Computed values

compound & space group & functional & remark & net magnetic moment μ [μ_B/atom] \\
\hline
rhombohedral Ni$_{2}$PdCo$_{2}$ & R-3m & r2SCAN meta-GGA & - & 1.11 \\
monoclinic WCuO$_{4}$ & P2$_{1}$/c & DFT (PBEsol) & not the ground state & 0.15 \\